* indium zinc oxide (amorphous, 2 In per 1 Zn), O atom (bonded to 4 In; to 3 In without the defect; 3.81 Å from the defect) at an O vacancy (charge +2; the missing O was bonded to 4 In; nearest metals In at 2.0 Å, In at 2.1 Å, In at 2.3 Å, In at 2.6 Å and In at 3.4 Å): r²SCAN (remark: not checked against measurements; a learned potential made the glass; without the cell's charged background, about 0.2 eV higher per unit of positive charge; with the core hole its sign may differ) O 1s XPS binding energy shift (initial-state approximation) referenced to the mean of all O sites in the defect-free film -0.10 eV, initial-state chemical shift of the O 1s XPS binding energy from the same atom's defect-free value 0.36 eV
* pseudomorphic Mg film on Ti(0001): rev-vdW-DF2 (remark: the same calculation in r2SCAN+rVV10 missed its lab check on wetting; the slab's magnetism may be an artefact) differential formation energy per atom of monolayer 1, unstrained bulk metal reference (wetting if negative) -0.36 eV, ΔEf (ML 2) per atom vs. unstrained bulk metal -0.01 eV, ΔEf (ML 3) per atom vs. unstrained bulk metal 0.07 eV, first-monolayer wetting energy per unit area relative to the bulk metal (negative = wetting) -0.78 J/m², monolayer binding energy per adatom, relative to atoms in vacuum, for the first ML (> 0 if bound) 1.73 eV, first-monolayer subsurface energy relative to the surface overlayer, per atom (negative if burial is favoured) 0.81 eV
* c-BN, N_B, in its lowest form at each charge: HSE06 (remark: not checked against measurements) relaxation volume in charge state +2 with the Fermi level at the valence band maximum -0.1 Å³, Ω_rel for q = +2 with EF at the conduction-band minimum 0.9 Å³, dΔE_f/dε for (001) in-plane biaxial strain (positive in tension), q = +2, εF = 0 at the VBM 5 meV/%, strain derivative of the defect formation energy under uniaxial tension along [110], charge state +2, Fermi level at the VBM 2 meV/%
* gaseous AlMe2(NEt2)⁺, doublet, cation of: (diethylamido)dimethylaluminium: ωB97X-D3(BJ) stockholder (Hirshfeld) charge on Al 0.61 e, sum of Hirshfeld atomic charges within each CH3 ligand -0.10 e, net Hirshfeld charge on the diethylamide ligand 0.60 e, Hirshfeld atomic spin population of aluminum 0.03, Hirshfeld fragment spin population per methyl ligand 0.02, sum of Hirshfeld atomic spin populations over the diethylamido ligand 0.93
* Al diffusion along the Σ11 symmetric tilt grain boundary of fcc Cu with boundary plane (113) and tilt axis [1-10]: r²SCAN (remark: this method missed its lab check) sum of migration energy along [1-10] and any defect formation energy 1.33 eV, sum of migration energy along [33-2] and any defect formation energy 1.81 eV, activation energy in the easiest direction minus the bulk value -0.55 eV, Qgb − Qv + E_seg (minimum over directions, E_seg < 0 for segregation) -0.64 eV
* perovskite CdTiO3, stress-free, space group Pna21, pseudocubic axes a ≤ b ≤ c, single domain at 0 K and fixed strain: r2SCAN+rVV10 with PBEsol's Born charges and ε∞ (remark: this method missed its lab check; the cell is polar, so this may be a frozen ferroelectric's response) zero-frequency relative permittivity along a 194, εb(0) 194, c-axis static dielectric constant 112
* Mo(C6H6)(CO)3 on Mo(110): detailed balance with unit sticking on RPBE//rev-vdW-DF2 (remark: the same calculation in rev-vdW-DF2 missed its lab check on binding energies) log₁₀ of the desorption rate coefficient in s⁻¹ at 200 °C -8.2, log₁₀ of the desorption rate coefficient in s⁻¹ at 300 °C -3.2, log₁₀ of the desorption rate coefficient in s⁻¹ at 400 °C 0.3
* beta-Si3N4 in P63/m, No. 176, (Al_Si + H_i) complex, charge 0, C1 symmetry, local vibrational mode: the 3rd highest of 5, a bend or wag of H across its bond to N: r²SCAN change in harmonic vibrational frequency upon ¹⁵N labeling of one ¹⁴N located 1.06 Å from the H of the defect -1.8 cm^-1
* isolated slab with 8 metal-atom layers built from bulk ferroelectric Pca21 ZrO2 in the (101) orientation, polar axis c, with 1 H2O taken up on each face and 1 × (H⁺ taken off on the positive face and H⁺ added on the negative face) per 37 Å² cell: one-shot HSE06 on r2SCAN+rVV10 orbitals and geometries (remark: not checked against measurements; sensitive to the arrangement of H; the k-mesh can miss a band edge) electron affinity of the P+ face measured from the bulk EC 1.37 eV, bulk-referenced electron affinity (negative polarization face) 1.81 eV
* uncovered (0001) face of ruthenium, band of the up-and-down vibration of H bonded to three Ru (one mode per cell) at the reacting site after the step NH3 → NH2* + H* (NH3 dissociates at a bond to H), 1.0 nm² cell: r2SCAN+rVV10 (remark: not checked against measurements; the product may have lower forms) out-of-plane IR intensity per cell 0.1 km/mol
* amorphous SiO2 with a surface OH density of 4.1 nm⁻², surface Si atom (bonded to H and 3 O; 3.5 Å below the adsorbate-free surface's top heavy atom) beside reacted SiH3(NiPr2) (split into C6H16NSi (on O) and H (on Si)), coverage 0.69 per nm²: r2SCAN+rVV10 (remark: one small patch, and a learned potential made the glass; the surface is metastable, as it has a lower form; other products may be lower) d_Si-H 1.47 Å, distance from Si to its nearest bonded O neighbour 1.62 Å, maximum Si–O bond length 1.63 Å
* gas-phase dissociative electron attachment e⁻ + HfCl3(OiPr) → HfCl3 + OiPr⁻: B2GP-PLYP-D3(BJ)//ωB97X-D3(BJ) (remark: not checked against measurements) 0 K thermochemical threshold energy 3.84 eV
* 4H-SiC(0001) with bilayer-height steps and H termination away from the reaction site, reaction SiCl4(g) → SiCl3* + Cl* (dissociative adsorption) at two neighbouring atoms of a step's edge (bare C and bare C), 2.62 nm² cell: RPBE//r2SCAN+rVV10 (remark: r2SCAN+rVV10 missed its lab check on barriers; a spin crossing wasn't calculated) barrier height referenced to the adsorbed state 1.97 eV, energy of the transition state above the separated reactants 2.18 eV, reverse barrier 1.96 eV, overall kinetic barrier (largest cumulative energy climb between any state and a later one) 2.18 eV
* H2O adsorbed on Si(111)-(1×1)-H with monolayer H termination of the top Si atoms, coverage 0.87 per nm², intact: r2SCAN+rVV10 substrate deformation energy E_def,sub 0.01 eV, adsorbate contribution to the deformation energy 0.00 eV, ΔE_int of the deformed adsorbate and slab -0.12 eV, nonlocal vdW term of the adsorption energy -0.06 eV, change in zero-point energy upon adsorption 0.03 eV, ω_max of the adsorbate (harmonic) 3877 cm^-1
* gaseous BiMe2(NHtBu): PBE0-D3(BJ) μ 0.88 D, highest occupied molecular orbital (HOMO) energy -6.19 eV, theoretical HOMO–LUMO gap 5.90 eV, zero-point energy (ZPE) 548.6 kJ mol⁻¹, standard entropy S° at 298 K 480 J/(mol K), strongest IR band position (harmonic) 3114 cm^-1
* antipolar Pbca phase of Hf0.5Zr0.5O2 with 6.25% Ti substitution on the cation sublattice, clamped to the polar phase's (001) plane at -3% biaxial strain, in its own lowest orientation, one quasi-random Hf15Zr15Ti2O64 cell: r2SCAN+rVV10 (remark: not checked against measurements) film energy relative to the polar orthorhombic phase (Pca2_1) film -87.2 meV per formula unit
* Zr substituting for Al at the Σ3 (111)[1-10] symmetric tilt grain boundary in CsCl-type NiAl, one solute atom per 0.57 nm²: r²SCAN (remark: not checked against measurements) segregation energy at the most stable site, relative to a substitutional site in bulk NiAl (negative = favorable segregation) -1.05 eV
* Cl_Cu at the (112)[1-10] symmetric tilt grain boundary in θ-CuAl2, substituting for Cu 1.3 Å from the boundary plane, one solute atom per 0.83 nm²: r²SCAN (remark: not checked against measurements; the solute relaxes over 1 Å off that site) segregation energy E_seg (zero: solute substituting in bulk CuAl2, negative: bound) -0.84 eV
* adsorbate layer of NO on CoSi2(111) with Si termination, 1.12 nm² cell: r2SCAN+rVV10//rev-vdW-DF2 (remark: not checked against measurements; the surface itself rearranges; lies above a mixture of thinner and denser layers in rev-vdW-DF2) average binding energy per adsorbate at 3.6 per nm², with negative meaning bound -1.89 eV, average binding energy per adsorbate at 5.4 per nm², with negative meaning bound -1.88 eV
* glassy Ta2O5, reaction Ta-O + NH3 → Ta-NH2 + H-O of one molecule with one Ta-O bond, at one 2.07 Å bond picked as typical, with the attacked Ta bonded to 6 O, and the leaving O to 3 Ta at angles of 106° and 106° to the bond: r2SCAN+rVV10 (remark: this method missed its lab check on reaction energies; a learned potential made the glass; other bonds change too; the search is unsure in glasses with a metal; the attacked bond doesn't fully break) ΔG of reaction at 25 °C, 1 bar per gas 2.04 eV, ΔG of reaction at 400 °C, 1 bar per gas 2.69 eV, ΔG of reaction at 900 °C, 1 bar per gas 3.49 eV
* polar Pca2₁ phase of Hf0.5Zr0.5O2 with 6.25 cat.% Gd and compensating vacancies on 1.56% of O sites, (111) film at +2% biaxial strain, one quasi-random Hf15Zr15Gd2O63 cell, uniform polarization reversal with oxygen crossing the cation planes, through Pbcm: PBEsol (remark: not checked against measurements) transition-state energy for polarization switching, relative to the initial polar state 155.9 meV per formula unit, energy offset of the reversed-polarization state from the starting state, without dopant migration -2.7 meV per formula unit, Ps along c (ΔP/2) 69.6 μC/cm2
* the gas-phase dissociation ClNO2⁺ (in loosely held pieces) → NO2⁺ + Cl: ωB97M-V//ωB97X-D3(BJ) (remark: not checked against measurements) dissociation energy at 0 K 0.24 eV
* β-ZrF4(100) + 1 ZrF4 unit, reaction Zr(CH3)* + F* + CH4(g) → Zr(CH3)2* + HF(g) at the added Zr atom (originally bonded to 6 F), 1.54 nm² cell: RPBE//r2SCAN+rVV10 (remark: not checked against measurements) reaction energy ΔE for taking up the ligand 2.99 eV
* tantalum telluride (TaTe4) in P4/mcc, No. 124, r2SCAN structure: r2SCAN + Boltzmann transport with a constant mean free path (remark: not checked against measurements; without dispersion, so weakly bound layers or chains may lie too far apart) transverse orbital magnetoresistance Δρ/ρ at Bλ = 100 T nm (averaged over three axes) 1.4 %, transverse orbital magnetoresistance Δρ/ρ at Bλ = 1000 T nm (averaged over three axes) 36 %, orbital magnetoresistance with field parallel to current (average of three axes, B times mean free path = 100 T nm) 0.76 %, orbital magnetoresistance with field parallel to current (average of three axes, B times mean free path = 1000 T nm) 19 %
* SnF4(001) slab, reaction Sn* + 4 F* + H2(g) → Sn vacancy + SnHF3(g) + HF(g) at a top Sn atom (originally bonded to 6 F), 1.65 nm² cell: RPBE//r2SCAN+rVV10 (remark: r2SCAN+rVV10 missed its lab check on which materials etch) overall energy of reaction per atom etched 1.51 eV
* amorphous In-Ga-Zn oxide (In:Ga:Zn = 1:1:4), Zn atom (bonded to 5 O; to 4 O without the defect; 2.57 Å from the defect) at interstitial H (charge +1; as a hydroxyl; nearest metals Zn at 2.3 Å, Zn at 2.4 Å, Zn at 2.5 Å, Zn at 2.6 Å and In at 2.7 Å): LAK on r2SCAN geometries (remark: such values missed their lab check; a learned potential made the glass) ⁶⁷Zn quadrupole coupling constant (C_Q) 20.3 MHz
* Dy-doped, O-deficient anatase TiO2 (2 Dy_Ti + 1 V_O in 8 f.u.), lowest arrangement found, stress-free, space group P1, the ideal anatase cell's axes a ≤ b: r2SCAN+rVV10 (remark: this method missed its lab check; the anatase cell is probably only metastable; the anatase cell is partly reconstructed) soft-mode frequency (E ∥ a) 430 cm^-1, soft-mode frequency along the b axis 122 cm^-1, c-axis soft-mode frequency 240 cm^-1, relative weight of the soft mode in the phonon part of the permittivity (E ∥ a) 0.11, relative weight of the soft mode in the phonon part of the permittivity (E ∥ b) 0.21, relative weight of the soft mode in the phonon part of the permittivity (E ∥ c) 0.11
* intermetallic RuAl in Pm-3m, No. 221, step along [011] on the Al-terminated (100) surface, unreconstructed, one layer high, from the vicinal (3 -1 1) surface with terraces 6.3 Å wide, lowest-energy edge termination in PBEsol at midway chemical potentials, whose least coordinated atom is Al with 6 neighbours, stoichiometric: PBEsol (remark: the same calculation in r2SCAN+rVV10 missed its lab check) energy to form one repeat length of step edge 1358 meV, step formation energy β per unit length 322.5 meV/Å
* CoCl2(10-14) slab, reaction Co* + Cl* + HCOOH(g) → Co(HCOO)* + HCl(g) at a top Co atom (originally bonded to 5 Cl), 1.49 nm² cell: ωB97M-V//r2SCAN+rVV10 (remark: not checked against measurements) reaction energy ΔE for taking up the ligand 0.18 eV
* atomically smooth, adsorbate-free Lu-terminated LuSi(010) with the CrB structure, cut with its top layer 0.63 Å above the next (Si) layer, primitive surface cell: r²SCAN (remark: not checked against measurements) interband share of electron reflection 0.13
* adsorbed F atom (F_ad) on free-standing monolayer 1T-HfS2: HSE06 (remark: such sites, shapes and spins missed their lab check) net spin magnetic moment (q = +1) 0.0 μ_B, dNN(F–S), q = +1 1.59 Å, height of the F atom above the outermost atomic plane (q = +1) 1.47 Å, net Bader charge of F in the +1 charge state -0.66 e, net spin magnetic moment (q = -1) 0.0 μ_B, dNN(F–Hf), q = -1 1.92 Å
* interstitial H in amorphous In-Ga-Zn oxide (In:Ga:Zn = 4:2:3), 168-atom sample no. 2: HSE06 (remark: a learned potential made the glass; the activation energy is too high, to judge by measurements) percolation barrier for migration, referenced to the deepest site, charge +1 1.48 eV